Computed values

B interstitial inside the layer of free-standing monolayer 2H-WSe2 was studied in rev-vdW-DF2 (remark: the same atoms are lower as another defect; not checked against measurements), where its formation energy when neutral (from α-B) equals 2.91 eV.
Within rev-vdW-DF2, In-for-Mo substitution in a freestanding 2H-phase MoTe2 monolayer (remark: not checked against measurements) is found to have a formation energy when neutral (from solid In and bcc Mo) of 3.19 eV.
a single Li atom adsorbed on a suspended h-BN monolayer was studied in rev-vdW-DF2 (remark: not checked against measurements), where its formation energy when neutral (from bcc Li) equals 1.39 eV.
Within rev-vdW-DF2, free-standing 2H-MoS2 monolayer with an adsorbed N atom (remark: the same atoms are lower as another defect; not checked against measurements) is found to have a formation energy when neutral (from N2 gas) of 3.69 eV.
Within HSE06 hybrid DFT, Y-for-Se substitution in a freestanding 2H-phase MoSe2 monolayer (remark: a lower bound, as the guest's own compounds aren't counted; not checked against measurements) is found to have a formation energy when neutral (Mo-rich, with Y from hcp Y) of 0.14 eV and a formation energy when neutral (Se-rich, with Y from hcp Y) of 1.29 eV.
vanadium on W's site in free-standing monolayer WS2 (2H) under 2% biaxial compression was studied in r2SCAN+rVV10 (remark: not checked against measurements), where its formation energy when neutral (from bcc V and bcc W) equals -0.04 eV.